r²SCAN predicts that the (110) surface of PbS in Fm-3m (16.9 Å slab, with a stepped cut in a cell of 5.98 × 8.45 Å, for the S atom 1.88 Å below the outermost atom) (remark: may depend on the slab's thickness) has a Bader charge of -1.04 e and a shortest S-Pb distance of 2.726 Å.
r²SCAN predicts that CTi (311) in Fm-3m, cubic (15.7 Å slab, cut between atomic planes 0.65 Å apart, with C outermost on one side and Ti on the other, reconstructed in a cell of 5.30 × 6.12 Å at 107°, on the side cut with C outermost, for the C atom 0.13 Å below the outermost atom) (remark: may depend on the slab's thickness; r2SCAN probably overstates the clean faces' magnetism) has a Bader charge of -0.89 e, a shortest C-C distance of 1.335 Å and an atomic magnetic moment of 0.01 μB.
r²SCAN gives AlRh (100) in Pm-3m, cubic (17.9 Å thick slab, stepped cut, 4.21 × 4.21 Å surface cell, topmost Al atom) (remark: r2SCAN probably overstates the clean faces' magnetism) a Bader charge of 1.42 e and a shortest Al-Rh distance of 2.463 Å.
r²SCAN gives Al2Pt (100) in Fm-3m, cubic (fluorite-type structure, 17.7 Å slab, with a stepped cut in a cell of 4.17 × 8.34 Å, on one of the slab's two faces, for the Al atom 2.27 Å below the outermost atom) a Bader charge of 1.84 e and a shortest Al-Pt distance of 2.661 Å.
r²SCAN predicts that CTa (111) in Fm-3m, cubic (stepped cleavage, slab 15.5 Å thick, in-plane lattice vectors of 6.31 and 6.31 Å at 60° to each other, tantalum atom 2.30 Å deeper than the top atom of one face) has a Bader charge of 1.70 e and a shortest Ta-C distance of 2.179 Å.
r²SCAN predicts that Si (311) in Fd-3m, cubic (stepped cleavage, slab 18.0 Å thick, in-plane lattice vectors of 7.69 and 13.33 Å at 73° to each other, silicon atom 1.20 Å deeper than the top atom of one face) has a Bader charge of 0.10 e and a shortest Si-Si distance of 2.306 Å.
r²SCAN gives CW (0001) in P-6m2, hexagonal (WC-type structure, 17.0 Å slab, with a stepped cut in a cell of 5.82 × 5.82 Å at 60°, on one of the slab's two faces, for the outermost C atom) a Bader charge of -0.79 e and a shortest C-C distance of 1.377 Å.
r²SCAN gives CZr (110) in Fm-3m, cubic (16.7 Å slab cut with a step profile, in-plane cell lengths 4.71 and 6.66 Å, Zr lying 1.54 Å inward of the outermost atom) a Bader charge of 1.92 e and a shortest Zr-C distance of 2.2 Å.
r²SCAN gives ClNa (110) in Fm-3m, cubic (15.8 Å slab cut with a step profile, in-plane cell lengths 5.60 and 7.92 Å, Na lying 2.00 Å inward of the outermost atom) a Bader charge of 0.88 e and a shortest Na-Cl distance of 2.73 Å.
r²SCAN predicts that CNb (111) in Fm-3m, cubic (stepped cleavage, slab 15.5 Å thick, in-plane lattice vectors of 6.34 and 6.34 Å at 60° to each other, niobium atom 1.18 Å deeper than the top atom of one face) has a Bader charge of 1.59 e and a shortest Nb-C distance of 2.069 Å.
r²SCAN predicts that MoP (0001) in P-6m2, hexagonal (WC-type structure, 15.9 Å slab, with a stepped cut in a cell of 3.24 × 5.60 Å, for the outermost P atom) has a Bader charge of -0.56 e and a shortest P-Mo distance of 2.394 Å.
r²SCAN predicts that the (11-20) surface of GeTe in R3m (polar rhombohedral structure, 16.8 Å slab, with a stepped cut in a cell of 6.08 × 8.81 Å at 94°, for the Te atom 1.99 Å below the outermost atom) has a Bader charge of -0.44 e and a shortest Te-Ge distance of 2.766 Å.
r²SCAN predicts that NiSi (001) in Pnma, orthorhombic (MnP-type structure, axes b < a < c, 16.7 Å slab, cut between atomic planes 0.93 Å apart, with Si outermost on both sides, reconstructed in a cell of 5.11 × 6.69 Å, for the Ni atom 1.15 Å below the outermost atom) has a Bader charge of -0.44 e, a shortest Ni-Si distance (the lower of its 2 distinct values) of 2.23 Å and a shortest Ni-Si distance (the higher of its 2 distinct values) of 2.231 Å.
r²SCAN gives the (01-12) surface of AlN in P63mc (wurtzite structure, 18.3 Å slab, with a stepped cut in a cell of 6.21 × 7.96 Å at 67°, on one of the slab's two faces, for the outermost N atom) (remark: may depend on the slab's thickness) a Bader charge of -2.35 e and a shortest N-Al distance of 1.783 Å.
r²SCAN gives the (110) surface of HfN in Fm-3m (16.0 Å slab, with a stepped cut in a cell of 4.52 × 6.40 Å, for the Hf atom 0.15 Å below the outermost atom) (remark: r2SCAN probably overstates the clean faces' magnetism) a Bader charge of 1.98 e, a shortest Hf-N distance of 2.057 Å and an atomic magnetic moment of 0.02 μB.
r²SCAN predicts that HfSi2 (010) in Cmcm, orthorhombic (C49 structure, axes c < a < b, 21.9 Å slab, with a stepped cut in a cell of 3.64 × 7.31 Å, on one of the slab's two faces, for the Hf atom 2.04 Å below the outermost atom) has a Bader charge of 1.45 e and a shortest Hf-Si distance of 2.685 Å.
r²SCAN gives the (100) surface of NiAl in Pm-3m (17.2 Å slab, with a stepped cut in a cell of 2.86 × 5.72 Å, for the Ni atom 1.32 Å below the outermost atom) (remark: r2SCAN probably overstates the clean faces' magnetism) a Bader charge of -1.53 e and a shortest Ni-Al distance of 2.411 Å.
r²SCAN predicts that NTa (11-20) in P-6m2, hexagonal (WC-type structure, 16.1 Å slab, with a stepped cut in a cell of 2.88 × 10.17 Å, on one of the slab's two faces, for the Ta atom 1.46 Å below the outermost atom) (remark: r2SCAN probably overstates the clean faces' magnetism) has a Bader charge of 2.03 e and a shortest Ta-N distance of 2.129 Å.
r²SCAN gives AlFe (100) in Pm-3m, cubic (17.0 Å slab, cut between atomic planes 1.42 Å apart, with Fe outermost on one side and Al on the other, reconstructed in a cell of 2.84 × 5.68 Å, on the side cut with Fe outermost, for the Al atom 1.64 Å below the outermost atom) (remark: a lower, probably false magnetic state was set aside) a Bader charge of 1.80 e and a shortest Al-Fe distance of 2.402 Å.
r²SCAN predicts that NTi (110) in Fm-3m, cubic (16.5 Å slab cut with a step profile, in-plane cell lengths 4.23 and 5.98 Å, N lying 1.42 Å inward of the outermost atom) (remark: r2SCAN probably overstates the clean faces' magnetism) has a Bader charge of -1.72 e and a shortest N-Ti distance of 1.913 Å.
r²SCAN predicts that Mo (100) in Im-3m, cubic (15.8 Å thick slab, cleaved between atomic layers 1.58 Å apart, reconstructed in a 4.46 × 4.46 Å surface cell, Mo atom 1.44 Å below the topmost atom) (remark: r2SCAN probably overstates the clean faces' magnetism) has a Bader charge of 0.06 e and a shortest Mo-Mo distance of 2.463 Å.